Calculations on a C atom (in C5H3F6O2; bonded to H and 2 C) of reacted hexafluoroacetylacetone (enol) (turned into C5H3F6O2 (with H from the slab, on Si)) on Si0.5Ge0.5(100)-(2×1), with one H on each dimer atom (coverage 0.82 per nm²) with r²SCAN ΔSCF on r²SCAN+rVV10 geometries (remark: its lab check passed, but had no case like this; one random arrangement of the alloy; other products may be lower) yield a C 1s binding energy (referenced to the vacuum level of the adsorbate-free surface, calibrated to one measured line) of 289.48 eV.
With ωB97M-V without VV10//ωB97X-D3(BJ), we obtain for gaseous Mo(MeCp)(CO)(NO) (name: carbonyl(methylcyclopentadienyl)(nitrosyl)molybdenum) (remark: not checked against measurements) a mean electronic polarisability at zero frequency of 20.2 Å³.
Calculations on a Ga atom (bonded to 5 O at 1.92 to 2.08 Å) in amorphous oxide with a metal composition of In:Ga:Zn = 1:2:1 (defect-free, quenched sample 2) with r²SCAN with semicore states (remark: such values missed their lab check; a learned potential made the glass) yield a NQCC C_Q for Ga-71 of 14.9 MHz.
With r²SCAN, we obtain for Si-doped tetragonal ZrO2 (P42/nmc) with 6.25% of the cation sites substituted (clamped to the polar phase's (001) plane at 0% biaxial strain, in its own lowest orientation, one quasi-random Zr30Si2O64 cell) (remark: the same calculation in r2SCAN+rVV10 missed its lab check; the tetragonal cell is distorted, and is tetragonal only on average) an εr^S (static, mean) of 40.4, a strain-clamped static relative permittivity normal to the film, fourfold axis perpendicular to the film normal of 46.8, a smallest principal value of εr^S (static) of 19.4, an intermediate principal static dielectric constant (strain-clamped) of 34.4 and a largest principal low-frequency dielectric constant, clamped (fixed strain) of 67.3.